With r²SCAN, we obtain for a vacancy of Zn next to interstitial H in InGaZnO4 (P2/m) (Ga and Zn ordered in rows, charge -1, Cs symmetry, local vibrational mode: the 2nd highest of 3, a bend or wag of H across its bond to O) a kinetic energy distribution (KED) fraction for the H atom in the defect of 0.84 and a fraction of the mode's kinetic energy on one O atom 0.98 Å from the defect H atom of 0.08.

With HSE06, we obtain for a Si atom (bonded to 1 F at 1.60 Å and 3 Si at 2.34 to 2.40 Å; bonded to the added F; 1.4 Å into the Si from the interface) at a Si dangling bond (backed by three Si) with added F (charge 0; 0.6 Å into the Si from the interface) in a stack of nitrided SiO2 on Si(001) (remark: one small model of the interface) a silicon partial atomic charge (IAO scheme, ground state) of 0.63 e.